LiH3N3C3O3Cl (space group R3m), S_Cl, site fraction 1/4 | PBEsol | calculated widest gap near the Fermi level 3.144 eV | calculated gap between filled and empty levels 0.327 eV
B2NP (space group Pmn21) | GFN1-xTB (tight binding) | calculated widest gap near the Fermi level 1.966 eV | calculated gap between filled and empty levels 1.966 eV